First-principles data

formula  symmetry  case  functional  remark  result
the bcc Mo(110) / 7.1 N atoms per nm² / bcc Mo(110) junction  -  listed from the bottom up, close-packed rows parallel  PBEsol  the same calculation in r2SCAN missed its lab check; an idealized interface  W_sep at the weakest cut 4.41 J/m^2
one magnesium atom incorporated on the titanium sublattice of C54-type TiSi2 at 1.0 Å below the silicon-terminated (111) face  -  a < b < c setting  RPBE on rescaled rev-vdW-DF2 geometries  the same calculation in rev-vdW-DF2 missed its lab check on pure metals; the clean surface is partly reconstructed  ΔE_sub (Mg from Mg(s), Ti to Ti(s)) 1.71 eV; energy of the impurity at this site relative to the same kind of site 4.7 Å deep (negative means more stable here) -1.03 eV
bare Al(111)  -  surface Al atom (bonded to 8 Al, and to O of the adsorbate; 0.3 Å above the adsorbate-free surface's top heavy atom; one of 2 alike) beside intact adsorbed acetic acid, coverage 0.91 per nm²  r2SCAN ΔSCF on r2SCAN+rVV10 geometries  its lab check passed, but had no case like this  BE(Al 2p3/2) relative to the Fermi edge with single-line experimental calibration 72.89 eV; ΔEB(Al 2p3/2) relative to the substrate line 0.24 eV; Al 2p3/2 XPS shift due to initial-state effects, measured from the substrate's own peak 0.07 eV; final-state component of the Al 2p3/2 CLS (referenced to the substrate line) 0.17 eV
gas-phase reaction WCl5 + Si(OH)(CH3)(OSiH3)2 → W(OSi(CH3)(OSiH3)2)Cl4 + HCl  -  second reactant: a molecular model of a silanol beside a methyl; surface modeled: a low-k organosilicate  transition-state theory with Eckart tunneling on ωB97M-V//ωB97X-D3(BJ)  not checked against measurements; overstated, as the saddle lies below the reactants; strong spin-orbit coupling is left out  base-10 logarithm of the limiting high-pressure rate constant k∞ in cm³ molecule⁻¹ s⁻¹ at 100 °C -14.0; base-10 logarithm of the limiting high-pressure rate constant k∞ in cm³ molecule⁻¹ s⁻¹ at 200 °C -14.6; base-10 logarithm of the limiting high-pressure rate constant k∞ in cm³ molecule⁻¹ s⁻¹ at 300 °C -14.9; base-10 logarithm of the limiting high-pressure rate constant k∞ in cm³ molecule⁻¹ s⁻¹ at 400 °C -15.1
fragmentation of an isolated Sr(O2CH)2 molecule into Sr(O2CH)⁻ and O2CH upon electron attachment  -  -  ωB97M-V//ωB97X-D3(BJ)  not checked against measurements  0 K thermochemical limit for the reaction 4.91 eV
decomposition step of surface-bound cyclic CH2CH2CH2CHCH to cyclic CH2CH2CHCHCH plus adsorbed H on Rh(211)  -  -  optB88-vdW//rev-vdW-DF2  the same calculation in rev-vdW-DF2 missed its lab check  activation barrier relative to the adsorbed reactant 0.29 eV; transition-state energy relative to the gas-phase reactant -1.57 eV
EtOH adsorbed on 4H-SiC(0001), with one OH on each top Si atom  -  undissociated, 1.02 molecules/nm²  r2SCAN+rVV10  an idealized termination  E_def(surface) 0.25 eV; adsorbate deformation energy 0.02 eV; interaction energy between the distorted adsorbate and distorted surface -0.84 eV; nonlocal dispersion contribution to the adsorption energy -0.20 eV
Ge monolayer on Si(001)-(2×1), bare except at the reaction site  -  reaction SiCl2* → SiCl* + Cl* (decomposition of an adsorbed fragment; the group's Cl moves to a surface Ge atom that is bonded to its site) bridging neighbouring atoms of two dimers in one row (Ge and Ge), surface cell area 2.36 nm²  transition-state theory on HSE06-D3(BJ)//r2SCAN+rVV10  r2SCAN+rVV10 missed its lab check on barriers; the reference surface relaxed to a lower form  log10 of the rate constant in s⁻¹ at 400 °C 7.3; log10 of the rate constant in s⁻¹ at 600 °C 8.6; log10 of the rate constant in s⁻¹ at 800 °C 9.3; log10 of the rate constant in s⁻¹ at 1000 °C 9.9
a single Pt adatom on Co(0001)  -  -  transition-state theory on RPBE  the same calculation in r2SCAN+rVV10 missed its lab check on barriers; only a scale, as the barrier is under 3 kT  surface-diffusion hop rate per path, lowest-barrier direction, 400 °C 1.3e+11 s⁻¹
Ge (Fd-3m) with P on 0.463% of the Ge sites (2.0×10²⁰ cm⁻³)  -  periodic array of neutral dopants, at the undoped r2SCAN lattice, no spin-orbit coupling, conduction band edge taken at L  r2SCAN  not checked against measurements  number of free electrons per dopant atom 1
diamond cubic Si  Fd-3m  Ga_{Si}–B_{Si} pair, ground-state structure at each charge state q  HSEsol  the spin is unsure  algebraically smallest eigenvalue of Pij, the elastic dipole tensor, in the 0 charge state (positive if the crystal expands) -9.5 eV; intermediate eigenvalue of the elastic dipole tensor in charge state 0 (positive for lattice expansion) -2.9 eV; largest eigenvalue of the defect force-dipole tensor at charge 0 (positive when the defect expands the lattice) -2.9 eV
H3PO4-aided reaction of Si(OH)3-N(SiH3)2 (SiN cluster model) with liquid water to break the Si-N bond  -  associative attack at 1 molar etchant, with 3 more water molecules included explicitly  ωB97M-V/SMD//B3LYP-D4  this method missed its lab check; ωB97M-V's Si-N barriers are far below those from measured etch rates  Gibbs energy of activation at 25 °C taken as the largest increase from the reactants or any preceding minimum 76.6 kJ/mol; log10 of the Eyring rate constant per bond (s⁻¹) at 25 °C and 1 M etchant -0.6; dilute-limit log k at 25 °C (k = second-order Eyring rate constant per bond in M⁻¹ s⁻¹) -0.6
amorphous In-Ga-Zn oxide (In:Ga:Zn = 2:1:2)  -  O atom (bonded to 3 In at 2.05 to 2.15 Å), defect-free, quenched sample 3  r2SCAN  such values missed their lab check; a learned potential made the glass  oxygen-17 quadrupolar coupling C_Q 5.69 MHz; EFG asymmetry parameter η 0.25
Q³ α-cristobalite SiO2(101) surface (4.9 SiOH nm⁻²)  -  band of the O-H stretch of hydrogen-bonded OH bonded to Hf and Si (one mode per cell) at the reacting site before the step O-HfCl3* + H2O → O-HfCl2(OH)* + HCl (earlier: HfCl4 binds at O-H and loses Cl as HCl), 1.6 nm² supercell  PBEsol  -  mean bond distance of the stretching bonds 0.998 Å
initially bare Cu(111), after adsorbing 13.7 F per nm²  -  removal of one surface atom as Cu(g), 0.66 nm² cell  r2SCAN+rVV10  not checked against measurements; a rebuilt layer, which a real surface needn't reach; an upper bound  energy required for removal at the least strongly held site found, any ligands being taken from the surface 4.48 eV
baddeleyite (O2Zr)  -  Ag_{Zr} defect, charge -1, atom: Ag with 4 O at 1.96 to 2.04 Å, part of the defect  HSE06 ΔSCF on r2SCAN geometries  such values missed their lab check, which had only other elements  Ag 3d core-level binding energy shift relative to substitutional Ag on the Zr site in charge state -3 4.61 eV
disilazane adsorbed on hydroxylated α-Al2O3(0001), with 15.3 bridging OH per nm²  -  undissociated, 0.73 molecules/nm²  HSE06-D3//r2SCAN+rVV10  not checked against measurements  E_ads (negative for stable adsorption) -0.90 eV
Ir(111) with adsorbed cyclo-CH(O)CHCH2CH2CHCH  -  -  r2SCAN+rVV10//rev-vdW-DF2  the same calculation in rev-vdW-DF2 missed its lab check  formation energy taking H2O(g), CH4(g) and H2(g) as reference states 5.42 eV
EtCpH adsorbed on Si-terminated IrSi(011) (axes b < a < c)  -  EtCpH: 1-ethylcyclopentadiene  r2SCAN+rVV10//rev-vdW-DF2  the same calculation in rev-vdW-DF2 missed its lab check  adsorption energy (negative values indicate binding) -2.37 eV; formation energy referenced to gas-phase CH4 and H2 5.65 eV
gas-phase reaction Hf(CH3O)3Cp + B(OH)(OSiH3)2 → Hf(OB(OSiH3)2)(CH3O)2Cp + CH3OH  -  second reactant: a molecular model of boron's hydroxyl; surface modeled: silica  r2SCAN-D4//ωB97X-D3(BJ)  not checked against measurements  ΔrH(298 K) -11.0 kJ/mol
an interstitial H2 molecule in amorphous In-Zn oxide (In:Zn = 1:1)  -  mean over sites beside voids  HSE06 + transition-state theory with r2SCAN prefactors  a learned potential made the glass; not checked against measurements  log10 of the rate per second for H2 converting to one H on a metal site and a hydroxyl, lowest-barrier path, charge 0, at 100 °C 7.4; log10 of the rate per second for H2 converting to one H on a metal site and a hydroxyl, lowest-barrier path, charge 0, at 250 °C 8.7; log10 of the rate per second for H2 converting to one H on a metal site and a hydroxyl, lowest-barrier path, charge 0, at 400 °C 9.4
Bi2Zr  Pnnm  r2SCAN-relaxed structure, c < a < b  HSE06 + Boltzmann transport with a constant mean free path  not checked against measurements; without dispersion, so weakly bound layers or chains may lie too far apart  transverse orbital magnetoresistance Δρ/ρ at Bλ = 100 T nm (averaged over three axes) 5.8 %; transverse orbital magnetoresistance Δρ/ρ at Bλ = 1000 T nm (averaged over three axes) 130 %; orbital Δρ/ρ (B ∥ I, three-axis average, Bℓ = 100 T nm) 2.1 %; orbital Δρ/ρ (B ∥ I, three-axis average, Bℓ = 1000 T nm) 19 %
tetragonal (P42/nmc) Hf0.5Zr0.5O2 with Lu on 6.25% of the cation sites and compensating vacancies on 1.56% of the O sites  -  clamped to the polar phase's (001) plane at 0% biaxial strain, in its own lowest orientation, one quasi-random Hf15Zr15Lu2O63 cell  LDA  the same calculation in r2SCAN+rVV10 missed its lab check  one third of the trace of the static dielectric tensor at fixed strain 45.3; static ε^S33 in the film frame, with the fourfold axis in the film plane 57.7; minimum principal value of the static relative permittivity tensor at fixed strain 20.7; intermediate principal static dielectric constant at constant strain 54.5; maximum principal static dielectric constant, strain-clamped 60.7
zinc-blende ZnS(110) with 1 ML of H2S (one per surface Zn), one-third dissociated into SH and H  -  band of the Zn-S stretch of SH bonded to Zn (2 modes per cell), 1.2 nm² supercell  r2SCAN+rVV10  -  mean bond distance of the stretching bonds 2.287 Å; Cartesian force constant of the bonded pair projected onto the bond axis 6.0 eV/Å²; weight of the assigned motion in the band 76 %